Calculated properties

F-43m BN(110) on Pm-3m FeCo(110) by r2SCAN+rVV10 (remark: an idealized interface; this method failed its lab check) -> relaxed-ion interfacial 1/C -1.6 m²/F, ΔEOT (relaxed ions) -0.6 angstrom
amorphous Hf0.5Ti0.5O1.45N0.36 on Si by r²SCAN (remark: a learned potential made the glass; this method failed its lab check) -> ρ (insulator) 6.554 g/cm³, electronic contribution to the insulator's dielectric constant 5.238
cubic LaSe(100)/rhombohedral KLaTe2(10-14) stack by r2SCAN+rVV10 with HSE06 band edges (remark: this method failed a lab check: a barrier's change between two metals on one substrate) -> n-SBH 0.18 eV, p-SBH 1.78 eV
In(101) in contact with NiSi(210) by r2SCAN+rVV10 -> reversible work per unit area to separate the interface into two free surfaces 1.86 J/m2, metal–substrate work of adhesion Wa (not exceeding 2σ_metal) 1.03 J/m2, contact angle (CA) 0 °, interface distance d_int 1.71 angstrom
monoclinic HgCdO2(100) on a cubic BeS(110) substrate by r2SCAN+rVV10 with HSE06 band edges -> valence band offset ΔEv (positive if lower in the substrate) -0.18 eV, conduction band offset ΔEc (positive if lower in the substrate) -2.40 eV
YC2/diamond(111) metal-semiconductor junction by r2SCAN with HSE06 band edges (remark: this method failed its lab check) -> n-SBH 4.15 eV, p-SBH 1.15 eV
monoclinic Ag2SiS3(10-1)/cubic Ag2MoO4(111) interface by r2SCAN+rVV10 -> work per unit area to separate the interface into two free surfaces 0.60 J/m2, shortest nearest-neighbor distance across the interface 2.19 angstrom, interfacial dipole energy -0.80 eV
β-Ga1.5Al0.5O3/β-Ga1.25Al0.75O3 interface, coherently strained to (010)-oriented β-Ga2O3 by a dielectric-dependent hybrid with spin–orbit coupling (remark: this method failed a lab check: barrier for holes) -> valence band offset ΔEv (positive if lower in the second layer) 0.062 eV
orthorhombic Cr3C2(001)/tetragonal CdSnAs2(100) interface by r2SCAN+rVV10 -> shortest nearest-neighbor distance across the interface 2.39 angstrom, interfacial dipole energy 0.09 eV
LaZn/c-BN(110) metal-semiconductor junction by r²SCAN -> interface energy E_int 2.32 J/m2
orthorhombic GdScO3(110)/α-Li2O(111) interface by r2SCAN+rVV10 -> work per unit area to separate the interface into two free surfaces 0.91 J/m2, shortest nearest-neighbor distance across the interface 1.77 angstrom, interfacial dipole energy 0.38 eV
tetragonal Bi2O2Se(101) on a monoclinic LuNbO4(010) substrate by r2SCAN+rVV10 with HSE06 band edges -> valence band offset ΔEv (positive if lower in the substrate) 3.72 eV
Fd-3m Si(100) on P63/mmc SrAgP(10-10) by r2SCAN+rVV10 with HSE06 band edges -> valence band offset ΔEv (positive if lower in the substrate) -0.49 eV, conduction band offset ΔEc (positive if lower in the substrate) -0.31 eV
cubic RbBr(110) on a monoclinic Cu2SiSe3(010) substrate by r2SCAN+rVV10 with HSE06 band edges -> valence band offset ΔEv (positive if lower in the substrate) -1.87 eV, conduction band offset ΔEc (positive if lower in the substrate) 2.08 eV
RuSi on a-ZrO2 by r²SCAN (remark: a learned potential made the glass) -> work function Φ of the detached electrode 4.543 eV, unrelaxed Wad 1.669 J/m2
monoclinic ZrS3(001) on a bixbyite Ho2O3(110) substrate by r2SCAN+rVV10 with HSE06 band edges (remark: 4f levels left out) -> valence band offset ΔEv (positive if lower in the substrate) -0.73 eV, conduction band offset ΔEc (positive if lower in the substrate) -4.30 eV
L12-ordered CuAu3(110)/cubic YNiBi(110) interface by r2SCAN+rVV10 (remark: this method failed a lab check: work of separation) -> work per unit area to separate the interface into two free surfaces 2.19 J/m2
crystalline Mo3VN4 on a-ZrO2, interfacial oxygen 2 nm⁻² by r²SCAN (remark: a learned potential made the glass) -> work function Φ of the detached electrode 4.850 eV, unrelaxed Wad 3.251 J/m2
hexagonal ScB2(0001)/6H SiC(0001)B interface by r2SCAN+rVV10 (remark: this method failed a lab check: work of separation) -> work per unit area to separate the interface into two free surfaces 5.82 J/m2
Ti2N/AlN(10-10) metal-semiconductor junction by r2SCAN with HSE06 band edges (remark: this method failed its lab check) -> n-SBH 2.63 eV, p-SBH 2.97 eV
ZrC on BeTe(001) by r²SCAN -> interface energy E_int 0.30 J/m2
monoclinic Ni3Sn4(001)/cubic RbCl(100) interface by r2SCAN+rVV10 (remark: this method failed a lab check: work of separation) -> work per unit area to separate the interface into two free surfaces 0.27 J/m2
VIr/ZnO(0001) metal-semiconductor junction by r2SCAN with HSE06 band edges (remark: this method failed its lab check) -> n-SBH 0.23 eV, p-SBH 2.27 eV
Ru(0001) in contact with MoN(10−11) by r2SCAN+rVV10 -> reversible work per unit area to separate the interface into two free surfaces 3.98 J/m2, metal–substrate work of adhesion Wa (not exceeding 2σ_metal) 3.98 J/m2, contact angle (CA) 77 °, interface distance d_int 1.73 angstrom
a-B2Ti2O7/GaN interface by r2SCAN with hybrid band edges (remark: a learned potential made the glass; this method failed a lab check: barrier for electrons) -> electron tunneling barrier 1.411 eV
monoclinic Ba3As14(011)/hexagonal CdS(10-10) interface by r2SCAN+rVV10 -> work per unit area to separate the interface into two free surfaces 0.35 J/m2, shortest nearest-neighbor distance across the interface 2.58 angstrom, interfacial dipole energy -0.33 eV
largely disordered AuSc on a-HfO2, interfacial oxygen 4.5 nm⁻² by r²SCAN (remark: a learned potential made the glass; this method failed its lab check) -> effective work function (EWF) 3.501 eV
Hf2Ga3/4H-SiC(000-1) metal-semiconductor junction by r2SCAN with HSE06 band edges (remark: this method failed its lab check) -> n-SBH 2.20 eV, p-SBH 0.94 eV
orthorhombic SrCaGe(001) on a cubic SiC2N4(111) substrate by r2SCAN+rVV10 with HSE06 band edges -> valence band offset ΔEv (positive if lower in the substrate) 4.12 eV, conduction band offset ΔEc (positive if lower in the substrate) -0.59 eV
C49-TiSi2/Si(100) metal-semiconductor junction, with Sc segregation by r2SCAN with HSE06 band edges (remark: this method failed its lab check) -> n-SBH 0.49 eV, p-SBH 0.63 eV
P-3m1 Ta2C(0001) on I-42d ZnGeAs2(110) by r2SCAN+rVV10 with HSE06 band edges (remark: this method failed a lab check: a barrier's change between two metals on one substrate) -> n-SBH 0.44 eV, p-SBH 0.58 eV
Rh(111) in contact with MgSiN2(100) by r2SCAN+rVV10 (remark: this method failed its lab check) -> reversible work per unit area to separate the interface into two free surfaces 2.55 J/m2, metal–substrate work of adhesion Wa (not exceeding 2σ_metal) 2.55 J/m2, contact angle (CA) 93 °